Computed values

| crystal | symmetry | system | functional | remark | result |
|---|---|---|---|---|---|
| Al2 Mg1 O4 | R3m, #160 | - | rigid-ion Morse (force field) | - | energy relative to the Fd-3m structure 19.25 meV/atom |
| Cd3ZnS3Te | Pm | -0.5% biaxial strain in the (010) plane | r2SCAN | without LO-TO splitting | highest zone-center phonon frequency 300 cm⁻¹ |
| δ′-Ti2N | - | under biaxial strain of -1% in the (100) plane | PBEsol | - | density of states within about 0.2 eV of the Fermi level 0.422 states/eV per atom; energy relative to the unstrained cell 3.113 meV/atom; mean in-plane stress, positive in tension -4.106 GPa |
| Cs2 F6 Na1 Zn1 | Fm-3m, #225 | - | rMS-RPBEl | - | volume 19 Å³ per atom |